Computed values

[r2SCAN meta-GGA] non-crystalline Ga-Zn oxide of metal composition Ga:Zn = 5:1, O atom (bonded to 3 Ga; 2.17 Å from the defect) at an O vacancy (charge +2; the missing O was bonded to 3 Ga and 1 Zn; nearest metals Ga at 2.1 Å, Ga at 2.3 Å, Ga at 2.8 Å, Zn at 2.9 Å and Ga at 3.1 Å) (remark: such values missed their lab check; a learned potential made the glass; includes a lasting rearrangement of the glass): quadrupole coupling C_Q of ¹⁷O = 5.07 MHz, field-gradient asymmetry η = 0.24
[DFT-LDA] wurtzite GaN containing 58.3 at.% scandium relative to total cations, stress-free, one quasi-random Sc28Ga20N48 cell, single domain (remark: not checked against measurements): piezoelectric constant e33 = 4.74 C/m², piezoelectric constant e31 = -0.95 C/m², piezoelectric constant e15 = -0.10 C/m², piezoelectric constant e31,f of a clamped film = -5.99 C/m²
[CCSD(T) with measured sublimation enthalpies] reaction Mo(N(CH3)2)4(g) + 0.3429 CH3CH2I(g) + 4/5 H2(g) → Mo(s) + 24/7 HN(CH3)2(g) + 0.3429 CH2CHI(g) + 2/7 C2H6(g) + 4/7 HCN(g): reaction enthalpy at 298 K = -0.96 eV
[PBEsol on r²SCAN geometries] the I2 stacking fault on (0001) in a random wurtzite Zn0.917Mg0.083O alloy, without segregation (remark: the same calculation in r2SCAN missed its lab check): fault energy = 61.5 mJ/m²
[r²SCAN + SOC + Boltzmann transport with a constant mean free path] HfBeSi [P6₃/mmc, hexagonal], r2SCAN structure (remark: the same calculation in r2SCAN missed its lab check): apparent carrier density from the size of the mean Hall coefficient at 295 K = 0.270 ×10²² cm⁻³, Hall mobility at 295 K per nm of mean free path = 3.72 cm²/(V s)
[DD-PBE0] hydrogen interstitial (H_i) in a-In-Ga-Zn-O with In:Ga:Zn = 1:3:2, Fermi level at the conduction band minimum, against ½H2 (remark: a learned potential made the glass; not checked against measurements; some of its traps are shallow in r2SCAN, and may ionise in a larger cell): standard deviation over sites of the formation energy (charge -1) = 0.30 eV
[r²SCAN + SOC + Boltzmann transport with a constant relaxation time] Al₅Mo [R-3c, rhombohedral], r2SCAN structure (remark: the same calculation in r2SCAN missed its lab check on Hall coefficients for a constant mean free path): ordinary weak-field Hall coefficient at 295 K (negative if electron-like) (field along a) = -2.14 ×10⁻¹⁰ m³/C, ordinary weak-field Hall coefficient at 295 K (negative if electron-like) (field along c) = -2.56 ×10⁻¹⁰ m³/C, ordinary weak-field Hall coefficient at 295 K (negative if electron-like) (averaged over directions) = -2.28 ×10⁻¹⁰ m³/C
[binary-encounter-Bethe (BEB) theory on Hartree-Fock orbitals with an ωB97M-V threshold] gaseous SbH2Ph, name: dihydrido(phenyl)antimony (remark: not checked against measurements): peak total electron-impact ionization cross section = 17.9 Å², electron energy at the peak of the ionization cross section = 67 eV